Crystal	Symmetry	Case	Method	Remark	Result
LiNbO3 (lithium niobate)	Pm, No. 6	substitutional phosphorus impurity at the oxygen site (P_O) (2-fold site), 1 in 18	DFT-LDA	-	net μ_spin per cell 1 μB; largest local spin magnetic moment μ_spin 0.257 μB
ZrNb2MoS8	P3m1, No. 156	neutral missing sulfur atom (V_S) (site 6 of 8), 36-atom cell	r²SCAN	-	net μ_spin per cell 6.678 μB; largest local spin magnetic moment μ_spin 0.500 μB
NpOSe	P4/nmm	Sb substituting for Se, 1 in 8	PBEsol+SOC	-	net μ_spin per cell 20.95 μB; largest local spin magnetic moment μ_spin 2.834 μB; largest orbital moment magnitude on any atom 2.541 μB
Mg3CdZn3O7	Cm, No. 8	neutral missing zinc atom (V_Zn) (site 2 of 3), 28-atom cell	MVS	-	net μ_spin per cell 1.989 μB; largest local spin magnetic moment μ_spin 0.424 μB
Ca2LaAgF8	I4/mmm, No. 139	neutral silver-on-calcium antisite defect (Ag_Ca), 24-atom cell	TASK	-	net μ_spin per cell 0.999 μB; largest local spin magnetic moment μ_spin 0.283 μB
CrAl	Fd-3m, No. 227	neutral chromium-on-aluminum antisite defect (Cr_Al), 32-atom cell	optB88-vdW	doubtful	net μ_spin per cell 3 μB; largest local spin magnetic moment μ_spin 2.283 μB
Y2SiMoO8	C2	neutral Mo-on-Y antisite (site 1 of 2), 24-atom cell	r²SCAN	-	net μ_spin per cell 3 μB; largest local spin magnetic moment μ_spin 2.292 μB
Al4TiGeO10	Amm2	neutral Al vacancy (site 2 of 2), 48-atom cell	GGA-PBEsol	-	net μ_spin per cell 3 μB; largest local spin magnetic moment μ_spin 0.547 μB
ordered Hf0.5Ti0.5Se2	Imma, No. 74	neutral fluorine interstitial (F_i), 24-atom cell	r²SCAN	doubtful	net μ_spin per cell 0.301 μB; largest local spin magnetic moment μ_spin 0.122 μB
rhombohedral BiFeO3	R3c	Ga substituting for Fe, 1 in 8	N12	-	net μ_spin per cell 4.997 μB; largest local spin magnetic moment μ_spin 3.606 μB
Ga4Al3P7	I-4m2, No. 119	substitutional silicon impurity at the phosphorus site (Si_P) (site 3 of 4), 14.3% Si	r²SCAN	doubtful	net μ_spin per cell 0.143 μB; largest local spin magnetic moment μ_spin 0.059 μB
orthorhombic perovskite YGaO3	-	substitutional phosphorus impurity at the oxygen site (P_O) (4-fold site), 1 in 24	vdW-DF-cx	-	net μ_spin per cell 1 μB; largest local spin magnetic moment μ_spin 0.530 μB
AgTaCl6	R-3, No. 148	substitutional nickel impurity at the silver site (Ni_Ag), 1 in 4	N12	-	net μ_spin per cell 1 μB; largest local spin magnetic moment μ_spin 1.095 μB
ZrTeHI	-	substitutional antimony impurity at the tellurium site (Sb_Te) in a sheet, 1 in 9	GGA-PBEsol	-	net μ_spin per cell 1 μB; largest local spin magnetic moment μ_spin 0.242 μB
zinc-blende gallium antimonide	-	substitutional silver impurity at the gallium site (Ag_Ga), 12.5% Ag	r2SCAN+D3(BJ)	doubtful	net μ_spin per cell 0.344 μB; largest local spin magnetic moment μ_spin 0.036 μB
tialite (aluminum titanate)	-	substitutional carbon impurity at the oxygen site (C_O) (next to 3 Al and 1 Ti), 1 in 30	GGA-PBEsol	-	net μ_spin per cell 2 μB; largest local spin magnetic moment μ_spin 0.956 μB
Ga2AlP3	Cm, No. 8	neutral missing phosphorus atom (V_P) (site 4 of 6), 36-atom cell	SOGGA	doubtful	net μ_spin per cell 0.211 μB; largest local spin magnetic moment μ_spin 0.027 μB
Zn2SiO4 (zinc silicate)	I-42d, No. 122	substitutional platinum impurity at the zinc site (Pt_Zn), 1 in 8	TM	-	net μ_spin per cell 2 μB; largest local spin magnetic moment μ_spin 1.361 μB
copper molybdate-III	-	substitutional aluminum impurity at the copper site (Al_Cu), 1 in 4	PBEsol+U	not the ground state	net μ_spin per cell 2 μB; largest local spin magnetic moment μ_spin 0.569 μB
α-Sr2VO4	-	substitutional niobium impurity at the vanadium site (Nb_V), 1 in 5	HISS	-	net μ_spin per cell 5 μB; largest local spin magnetic moment μ_spin 1.041 μB
antiferrodistortive strontium titanate	-	substitutional lutetium impurity at the strontium site (Lu_Sr), 1 in 8	GGA-PBEsol	doubtful	net μ_spin per cell 0.310 μB; largest local spin magnetic moment μ_spin 0.030 μB
indium vanadate-V	-	substitutional hafnium impurity at the vanadium site (Hf_V), 1 in 4	N12	-	net μ_spin per cell 0.998 μB; largest local spin magnetic moment μ_spin 0.410 μB
alpha′-aluminum hydride	-	substitutional zinc impurity at the aluminum site (Zn_Al) (site 1 of 2), 1 in 18	DFT-LDA	doubtful: the moment doesn't fit the electron count, so bands are partly filled on this k-mesh	net μ_spin per cell 0.545 μB; largest local spin magnetic moment μ_spin 0.039 μB
Al4CO4 (aluminum tetraoxycarbide)	Cmc2_1, No. 36	substitutional titanium impurity at the aluminum site (Ti_Al) (site 2 of 3), 1 in 24	r2SCAN+D3(BJ)-ATM	-	net μ_spin per cell 1 μB; largest local spin magnetic moment μ_spin 0.735 μB